Simulation summary

clean molybdenum (110) surface, reaction AlEt3 → C6H14Al* + H* (by C-H scission; AlEt3 = triethylaluminium) at a full inhibitor layer of butanethiol (bound by BuSH → C4H9S* + ½ H2; 5.9 per nm²), less one molecule per cell,, 1.54 nm² surface unit cell
functional: rev-vdW-DF2//r²SCAN+rVV10
remark: not checked against measurements; the inhibitors move aside, over an unknown barrier
ΔE, separated reactants → adsorbed products: 0.87 eV

amorphous Al2O3 surface with an OH density of 7.2 nm⁻², reaction [C4H12NSi]* + Mo(MeCp)(CO)2(NO) → [C4H12NSi]Mo(MeCp)(CO)(NO)* + CO (Mo(MeCp)(CO)2(NO) = dicarbonyl(methylcyclopentadienyl)(nitrosyl)molybdenum) at a full inhibitor layer of bis(dimethylamino)dimethylsilane (bound by SiMe2(NMe2)2 + H* → SiC4H12N* + C2H7N; 1.8 per nm²), 1.11 nm² surface unit cell
functional: ωB97M-V//r²SCAN+rVV10
remark: not checked against measurements; one patch of a glass that a learned potential made; the slab has a lower form
ΔE, separated reactants → adsorbed products: 0.28 eV
overall energy change of reaction from isolated reactants to isolated products: 0.47 eV

IGZO in P2/m, No. 10, Al–Zn complex (Al_Ga–Zn_Ga), ordered rows of gallium and zinc, defect charge -1
functional: r²SCAN
remark: such values missed their lab check, which had only other elements
Zn 2p XPS binding energy shift from the pristine host (initial-state approximation, one atom 1.5 Å away from the defect center): -0.52 eV
mean Zn 2p BE shift vs. defect-free bulk in the initial-state approximation (2 atoms 2.8 Å from the defect centre, lower-valued of 2 groups at this distance): -0.53 eV
mean Zn 2p BE shift vs. defect-free bulk in the initial-state approximation (2 atoms 2.8 Å from the defect centre, higher-valued of 2 groups at this distance): -0.34 eV
Ga 2p core-electron binding energy shift ΔCEBE referenced to defect-free bulk (initial-state model, mean of 2 atoms at a distance of 3.6 Å from the defect centre): -0.33 eV

bare Ru(0001), reaction Ru(chd)(CO)3 → Ru(chd)(CO)3* (between the inhibitors; Ru(chd)(CO)3 = tricarbonyl(1,3-cyclohexadiene)ruthenium) at a full inhibitor layer of pyridine (bound by pyridine → pyridine*; 2.5 per nm²), 1.57 nm² cell
functional: rev-vdW-DF2//r²SCAN+rVV10
remark: not checked against measurements; the inhibitors move aside, over an unknown barrier
ΔE, separated reactants → adsorbed products: -1.98 eV